Simulation summary

| Crystal | Space group | System | Method | d ln ρe-ph/dT at T = 300 K (r2SCAN, SOC-corrected where applicable) [% per K] |
|---|---|---|---|---|
| orthorhombic CaTh₄Bi₅ | Immm | - | Ziman's formula (on r2SCAN's electron-phonon coupling, with PBEsol's spin-orbit correction) | 0.340 |
| tetragonal Ba₃LaAu₄ | P4/mmm | - | Ziman's formula (on r2SCAN's electron-phonon coupling, with PBEsol's spin-orbit correction) | 0.338 |
| cubic AuCdSb | F-43m | - | Ziman's formula (on r2SCAN's electron-phonon coupling, with PBEsol's spin-orbit correction) | 0.340 |
| rhombohedral Na₂Au₃Ge | R-3m | - | Ziman's formula (on r2SCAN's electron-phonon coupling, with PBEsol's spin-orbit correction) | 0.344 |
| tetragonal HfCd | P4/nmm | - | Ziman's formula (on r2SCAN's electron-phonon coupling, with PBEsol's spin-orbit correction) | 0.347 |
| tetragonal CsIr₂P₂ | I4/mmm | - | Ziman's formula (on r2SCAN's electron-phonon coupling, with PBEsol's spin-orbit correction) | 0.386 |
| Li2Pd3Pt | C2/m | - | Ziman's formula (on r2SCAN's electron-phonon coupling, with PBEsol's spin-orbit correction) | 0.355 |
| tetragonal La₄ThSb₅ | I4/m | - | Ziman's formula (on r2SCAN's electron-phonon coupling, with PBEsol's spin-orbit correction) | 0.350 |
| CuSbTe | Pmn21 | - | Ziman's formula (on r2SCAN's electron-phonon coupling, with PBEsol's spin-orbit correction) | 0.344 |
| hcp hafnium | P6₃/mmc | - | Ziman's formula (on r2SCAN's electron-phonon coupling, with PBEsol's spin-orbit correction) | 0.346 |
| trigonal HfNbInC | P-3m1 | - | Ziman's formula (on r2SCAN's electron-phonon coupling, with PBEsol's spin-orbit correction) | 0.388 |
| C40 HfSn₂ | - | - | Ziman's formula (on r2SCAN's electron-phonon coupling, with PBEsol's spin-orbit correction) | 0.348 |
| L12 ScIr₃ | - | - | Ziman's formula (on r2SCAN's electron-phonon coupling, with PBEsol's spin-orbit correction) | 0.355 |
| tetragonal HfNbCu | P4/nmm | - | Ziman's formula (on r2SCAN's electron-phonon coupling, with PBEsol's spin-orbit correction) | 0.357 |
| cubic thorium dodecaboride (ThB₁₂) | Fm-3m | - | Ziman's formula (on r2SCAN's electron-phonon coupling, with PBEsol's spin-orbit correction) | 0.585 |
| rhombohedral Ba₂Pt | R-3m | - | Ziman's formula (on r2SCAN's electron-phonon coupling, with PBEsol's spin-orbit correction) | 0.338 |
| orthorhombic hafnium disilicide (HfSi₂) | Fddd | spin-orbit: if heavy | Ziman's formula (on r2SCAN's electron-phonon coupling, with PBEsol's spin-orbit correction) | 0.393 |
| monoclinic Lu₅GeS₅ | C2/m | - | Ziman's formula (on r2SCAN's electron-phonon coupling, with PBEsol's spin-orbit correction) | 0.370 |
| tetragonal Ca₅Ni₂Sb | I4/mcm | - | Ziman's formula (on r2SCAN's electron-phonon coupling, with PBEsol's spin-orbit correction) | 0.348 |
| HfTiCN | R3m | - | Ziman's formula (on r2SCAN's electron-phonon coupling, with PBEsol's spin-orbit correction) | 0.469 |
| hexagonal Rh₂Sn₃ | P6₃/mmc | - | Ziman's formula (on r2SCAN's electron-phonon coupling, with PBEsol's spin-orbit correction) | 0.347 |
| orthorhombic VW₃ | Immm | spin-orbit: if heavy | Ziman's formula (on r2SCAN's electron-phonon coupling, with PBEsol's spin-orbit correction) | 0.385 |
| tetragonal Ni₅Zn₂Sn | I4/mmm | - | Ziman's formula (on r2SCAN's electron-phonon coupling, with PBEsol's spin-orbit correction) | 0.360 |
| tetragonal Y₂SbTe | P4/mmm | - | Ziman's formula (on r2SCAN's electron-phonon coupling, with PBEsol's spin-orbit correction) | 0.350 |